Compound & Symmetry & Case & Functional & Defect formation enthalpy ΔH$_f$ [eV] \\
\hline
NbPS & Immm, no. 71 & neutral S$_{P}$ defect, 30-atom simulation cell, with respect to the elemental phases & PET-MAD-S 1.6 (machine-learned potential) & 0.06 \\
ordered Hf$_{0.75}$Ti$_{0.25}$O$_2$ & I$\bar{4}$2m, no. 121 & neutral F$_{i}$ defect, 24-atom simulation cell, with respect to the elemental phases & GGA-PBEsol & 0.67 \\